Simulation summary

LiCd2Br2Cl3 in P3m1
functional: DD-RSH-CAM with spin-orbit coupling
calculated excess of the smallest direct bandgap over the fundamental bandgap at the DD-RSH-CAM level: 0.00 eV

CsCaI3 in Cmcm
functional: DD-RSH-CAM with spin-orbit coupling
calculated excess of the smallest direct bandgap over the fundamental bandgap at the DD-RSH-CAM level: 0.18 eV

AgBiSCl₂ in #63
functional: DD-RSH-CAM with spin-orbit coupling
calculated excess of the smallest direct bandgap over the fundamental bandgap at the DD-RSH-CAM level: 0.00 eV

iodine trichloride (ICl₃) in #2
functional: DD-RSH-CAM with spin-orbit coupling
calculated excess of the smallest direct bandgap over the fundamental bandgap at the DD-RSH-CAM level: 0.11 eV

Na₅PS₄Cl₂ in #38
functional: DD-RSH-CAM
calculated excess of the smallest direct bandgap over the fundamental bandgap at the DD-RSH-CAM level: 0.03 eV

zinc phosphorus triselenide (Zn₂P₂Se₆) in #148
functional: DD-RSH-CAM with spin-orbit coupling
calculated excess of the smallest direct bandgap over the fundamental bandgap at the DD-RSH-CAM level: 0.19 eV

aluminum monosulfide (AlS) in #194
functional: DD-RSH-CAM
calculated excess of the smallest direct bandgap over the fundamental bandgap at the DD-RSH-CAM level: 1.03 eV

potassium azide (KN₃) in #123
functional: DD-RSH-CAM
calculated excess of the smallest direct bandgap over the fundamental bandgap at the DD-RSH-CAM level: 0.00 eV